Simulation summary

HSE12s+SOC gives a (010) slab of Al2GaPdLa in Imm2 (8.7 Å film) a density of states N(E) averaged over approximately EF ± 0.2 eV of 0.574 states/eV per atom.

r²SCAN+SOC predicts that a (001) film of ScAs (about 14 Å thick, with Y for the outermost Sc) has a density of states N(E) averaged over approximately EF ± 0.2 eV of 0.103 states/eV per atom.

r²SCAN+rVV10 predicts that a (110) slab of CoRh4 in I4/m (12.5 Å film) has a density of states N(E) averaged over approximately EF ± 0.2 eV of 1.326 states/eV per atom, a DOS spin polarization near EF of -3.11 % and a maximum site-projected spin moment of 2.293 μB.

BEEF-vdW gives a (100) slab of Au2Sr4N in I4/mmm (12.6 Å film) a density of states N(E) averaged over approximately EF ± 0.2 eV of 0.526 states/eV per atom.

HSE06 hybrid DFT gives the (001) surface of NiSbTe in P213 (6.3 Å film) a density of states N(E) averaged over approximately EF ± 0.2 eV of 0.627 states/eV per atom.

DFT (PBEsol) predicts that a (100) slab of AgRhMg6 in I4/mmm (6.8 Å film) (remark: doubtful) has a density of states N(E) averaged over approximately EF ± 0.2 eV of 0.357 states/eV per atom.

HSE06 hybrid DFT gives Co2Mo2W in I4mm a density of states N(E) averaged over approximately EF ± 0.2 eV of 0.346 states/eV per atom, a DOS spin polarization near EF of -13.35 % and a maximum site-projected spin moment of 1.550 μB.

HSE06 hybrid DFT predicts that VNb2C2 in C2/m has a density of states N(E) averaged over approximately EF ± 0.2 eV of 0.292 states/eV per atom.

r2SCAN meta-GGA predicts that CuHfSc in I4mm has a density of states N(E) averaged over approximately EF ± 0.2 eV of 1.330 states/eV per atom and a Fermi velocity averaged over the Fermi surface of 2.284 10⁵ m/s.

HSE06 hybrid DFT predicts that GaCu2Zr in Fm-3m has a density of states N(E) averaged over approximately EF ± 0.2 eV of 0.232 states/eV per atom and a Fermi velocity averaged over the Fermi surface of 9.425 10⁵ m/s.

MS-B86bl predicts that a (001)-cut slab of GaInCa3 (about 8 Å thick ({110} on the underlying tetragonal axes), with Y for the outermost Ca) (remark: doubtful) has a density of states N(E) averaged over approximately EF ± 0.2 eV of 0.914 states/eV per atom.

GAM predicts that a (110) slab of IrW in P4/mmm (11.7 Å film) has a density of states N(E) averaged over approximately EF ± 0.2 eV of 0.746 states/eV per atom.

DFT-LDA gives IrMo in P4/mmm a density of states N(E) averaged over approximately EF ± 0.2 eV of 0.536 states/eV per atom and a Fermi velocity averaged over the Fermi surface of 7.153 10⁵ m/s.

r²SCAN+D3(BJ) gives a two-dimensional crystal of niobium disulfide in R3m (4 layers) a density of states N(E) averaged over approximately EF ± 0.2 eV of 0.654 states/eV per atom.

HSE03 gives the (110) surface of Fe5Pt4Pd in P4/mmm (7.6 Å film) a density of states N(E) averaged over approximately EF ± 0.2 eV of 0.430 states/eV per atom, a DOS spin polarization near EF of -45.23 % and a maximum site-projected spin moment of 3.651 μB.

r2SCAN meta-GGA predicts that a (001) slab of TaZrSi in I4/mmm (21.9 Å film) has a density of states N(E) averaged over approximately EF ± 0.2 eV of 0.554 states/eV per atom.

HSE06 hybrid DFT gives the (11-20) surface of HfNbCSn in P-3m1 (4.9 Å film) a density of states N(E) averaged over approximately EF ± 0.2 eV of 0.440 states/eV per atom.

HSE06 hybrid DFT predicts that a (001) slab of CoRu5Sc6 in Immm (6.7 Å film) has a density of states N(E) averaged over approximately EF ± 0.2 eV of 0.710 states/eV per atom.

DFT (PBEsol) predicts that a (100)-cut slab of Zn2AgPt2 (about 7 Å thick (on the ordered crystal's own axes), with Rh for the outermost Pt) has a density of states N(E) averaged over approximately EF ± 0.2 eV of 0.804 states/eV per atom.

r2SCAN meta-GGA gives a (110) film of Co2Pt2NiAl (about 8 Å thick, with Cu for the outermost Al) a density of states N(E) averaged over approximately EF ± 0.2 eV of 0.827 states/eV per atom, a DOS spin polarization near EF of -36.11 % and a maximum site-projected spin moment of 2.247 μB.

r²SCAN+SOC gives the (100) surface of W5Mo7 in C2/m (6.7 Å film) (remark: doubtful) a density of states N(E) averaged over approximately EF ± 0.2 eV of 0.768 states/eV per atom.

HSE06 hybrid DFT predicts that a (110)-cut slab of InLa (about 14 Å thick) has a density of states N(E) averaged over approximately EF ± 0.2 eV of 0.410 states/eV per atom.

HSE06 hybrid DFT gives a (11-20)-cut slab of InAu4Sc2Mg (about 12 Å thick ({110} on the underlying cubic axes), with Al for the outermost In) a density of states N(E) averaged over approximately EF ± 0.2 eV of 0.403 states/eV per atom.

DFT (PBEsol) gives Au4HfMg3 in P4/mmm a density of states N(E) averaged over approximately EF ± 0.2 eV of 0.484 states/eV per atom.

r2SCAN meta-GGA gives a (101) slab of Au4VHf in P4/mmm (6.4 Å film) a density of states N(E) averaged over approximately EF ± 0.2 eV of 0.608 states/eV per atom and a maximum site-projected spin moment of 0.000 μB.

HSE12s gives a (010) slab of Nb2AlTiC4 in C2/m (6.2 Å film) a density of states N(E) averaged over approximately EF ± 0.2 eV of 0.270 states/eV per atom.

r²SCAN+SOC gives a (100) slab of ScLaP in I4/mmm (6.3 Å film) a density of states N(E) averaged over approximately EF ± 0.2 eV of 1.064 states/eV per atom.

r²SCAN+D3(BJ) gives a two-dimensional crystal of Bi2InTe4 in R-3m (2 layers) a density of states N(E) averaged over approximately EF ± 0.2 eV of 0.444 states/eV per atom.

PBEsol+SOC gives a (10-10) slab of VAgK2Cl6 in P-3m1 (5.9 Å film) a density of states N(E) averaged over approximately EF ± 0.2 eV of 0.747 states/eV per atom, a maximum site-projected spin moment of 1.879 μB and a maximum absolute site-resolved orbital moment m_orb of 0.106 μB.

DFT (PBEsol) predicts that the (11-20) surface of SrPtZn in P-6m2 (8.6 Å film) (remark: doubtful) has a density of states N(E) averaged over approximately EF ± 0.2 eV of 0.442 states/eV per atom.

rVV10 predicts that a two-dimensional crystal of Sn2V2S5Se3 in Cm (1 layer) has a density of states N(E) averaged over approximately EF ± 0.2 eV of 0.451 states/eV per atom, a DOS spin polarization near EF of 54.09 % and a maximum site-projected spin moment of 1.127 μB.

r²SCAN+D3(BJ) gives a (10-10) slab of Sc3As2S in P-3m1 (13.1 Å film) a density of states N(E) averaged over approximately EF ± 0.2 eV of 0.577 states/eV per atom.